Computed values

trigonal CGe3Si2 in P3m1, neutral Si antisite on the Ge site (SiGe) (next to 1 C), 54-atom supercell, referenced to the pure elements by r2SCAN+rVV10 → energy of formation -0.46 eV
tetragonal GaMgPd4Zn2 in P4/mmm, neutral Ga vacancy (VGa), 32-atom supercell, referenced to the pure elements by MACE-MPA-0 (machine-learned potential) → energy of formation 1.63 eV
orthorhombic Cd3Se4TeZn2 in Imm2, neutral Se vacancy (VSe) (next to 3 Cd and 1 Zn), 30-atom supercell, referenced to the pure elements by GGA-PBEsol (remark: doubtful: it relaxed to a cell whose proportions differ from the given one's by over 8%) → energy of formation 2.54 eV
CrFe2GaC in P4/mmm, neutral Fe-on-Cr antisite, 30-atom cell, from the pure elements by r²SCAN → energy of formation 0.28 eV
MgZn6Se5Te2 in R3m, neutral Te vacancy (next to 4 Zn), 42-atom cell, from the pure elements by HSE (remark: doubtful: it includes the strain energy of another functional's geometry) → energy of formation 2.86 eV
MnCl4 in C2/c, neutral Cl interstitial, 30-atom cell, Mn-rich by r²SCAN (remark: doubtful: it includes the strain energy of another functional's geometry) → energy of formation 2.34 eV
Pt5PdZn2 in Pbam, neutral Pt vacancy (site 2 of 3), 32-atom cell, from the pure elements by GGA-PBEsol → energy of formation 1.58 eV
MgCd3S2Se2 in Amm2, neutral Se-on-S antisite (next to 4 Cd), 32-atom cell, from the pure elements by PET-OMAD-S (machine-learned potential) → energy of formation 0.16 eV
trigonal BeCdHgS3 in P3m1, neutral S antisite on the Hg site (SHg), 24-atom supercell, referenced to the pure elements by PET-OMat-S+D3(BJ) (machine-learned potential) → energy of formation 2.15 eV
Hf2PtSe4Te2, neutral Pt-on-Se antisite (site 3 of 4) in a sheet, 27-atom cell, from the pure elements by r²SCAN → energy of formation 1.70 eV
trigonal HfS4Se4Sn3 in P3m1, neutral Se vacancy (VSe) (site 1 of 4), 36-atom supercell, referenced to the pure elements by PET-OMat-S+D3(BJ) (machine-learned potential) → energy of formation 1.33 eV
tetragonal AgCu2SbTe4 in I-42m, neutral Ag vacancy (VAg), 40-atom supercell, referenced to the pure elements by r²SCAN → energy of formation 0.44 eV
tetragonal BrClCs2F2 in I4mm, neutral Cl vacancy (VCl), 30-atom supercell, referenced to the pure elements by r²SCAN → energy of formation 1.31 eV
tetragonal CePdSb2 in P4/nmm, neutral Sb vacancy (VSb) (4-fold site), 32-atom supercell, referenced to the pure elements by rev-vdW-DF2 (remark: doubtful: it includes the strain energy of another functional's geometry) → energy of formation 2.30 eV
Ba3Ti2SnO9 in Cmm2, neutral O vacancy (next to 2 Ti), 30-atom cell, from the pure elements by r2SCAN+D3(BJ) → energy of formation 6.33 eV
monoclinic ordered In0.625Al0.375As in Cm, neutral As vacancy (VAs) (site 3 of 8), 32-atom supercell, referenced to the pure elements by GGA-PBEsol → energy of formation 2.00 eV